{"compound": "diamond cubic Si", "space_group": "Fd-3m", "system": "interstitial Tc, charge 0, spin 1/2, about D2d symmetry, nucleus: Tc with 10 Si at 2.43 to 2.74 Å, part of the defect and with the most spin", "method": "DFT-HSE06", "remark": "not checked against measurements; sensitive to the k-mesh; rough, as it's sensitive to the k-mesh", "quadrupole coupling eQVzz/h of ⁹⁹Tc [MHz]": -22.6, "EFG asymmetry parameter η": 0.00}